First-principles data

Y₂CuAu₃Al₄ (P-4m2) was studied in DFT-r2SCAN, where its permittivity at 633 nm (ε1) equals -6.8 and its permittivity at 633 nm (ε2) equals 8.9.
Within DFT-r2SCAN, Sr₂MgNi₃Sn₄ (P-4m2) is found to have a permittivity at 633 nm (ε1) of -3.8 and a permittivity at 633 nm (ε2) of 10.
Y₃NiCu₃ (C2/m) was studied in DFT-r2SCAN, where its permittivity at 633 nm (ε1) equals -8.3 and its permittivity at 633 nm (ε2) equals 16.
Within DFT-r2SCAN, LiPdAu₂O₄ (C2/m) is found to have a permittivity at 633 nm (ε1) of 6.8 and a permittivity at 633 nm (ε2) of 7.6.
MoNi₅ (P-62m) was studied in DFT-r2SCAN, where its permittivity at 633 nm (ε1) equals 4.5 and its permittivity at 633 nm (ε2) equals 34.
Mg4Pd3 (R-3) was studied in DFT-r2SCAN, where its permittivity at 633 nm (ε1) equals -11 and its permittivity at 633 nm (ε2) equals 4.7.
AgNbTe2 (Cm) was studied in r2SCAN+rVV10, where its permittivity at 633 nm (ε1) equals 11 and its permittivity at 633 nm (ε2) equals 11.
Within DFT-r2SCAN, ZnIn₇ (Fm-3m) is found to have a permittivity at 633 nm (ε1) of -44 and a permittivity at 633 nm (ε2) of 17.